Simulation summary

| formula | space group | functional | result |
|---|---|---|---|
| (210)-oriented cubic CaTh3N4 surface | Pm-3m | r2SCAN+rVV10 | surface formation energy 1.70 J/m2 |
| cubic Ta6AlSb | Pm-3 | PBEsol | ΔHf -0.13 eV/atom |
| orthorhombic LaPdAu | Cmcm | r2SCAN | ΔHf -0.86 eV/atom |
| cubic MgMo2O4 | Fd-3m | r2SCAN+U+rVV10 | volume 12.0 Å³ per atom |
| orthorhombic Nb2CoB2 | Immm | r2SCAN | volume 11.1 Å³ per atom |
| BaSCl | Immm | HSE06 | theoretical E_gap 3.43 eV |
| Fe6Zn | R-3m | r2SCAN | theoretical E_gap 0.00 eV |
| orthorhombic Al5P3Se3 | Pmm2 | r2SCAN+rVV10 | modulus of rigidity (G) 35 GPa; Young's modulus 89 GPa |